{"formula": "tetragonal ScPtAu", "sg": "I4mm, no. 107", "case": "Ti(Sc), 20% Ti", "xc": "MS-PBEl", "average DOS within approximately ±0.4 eV of the Fermi level [states/eV per atom]": 0.458}
{"formula": "orthorhombic GdCuO3", "sg": "Pnma, no. 62", "xc": "r2SCAN", "remark": "without LO-TO splitting", "highest Γ-point phonon frequency [1/cm]": 625}